- AgCuIn2Te3S [Cm, No. 8]: r2SCANh (remark: doubtful: it includes the strain energy of another functional's geometry) alloy formation enthalpy from the I-42m parent compounds AgCuIn2S4 and AgCuIn2Te4 19.38 meV/atom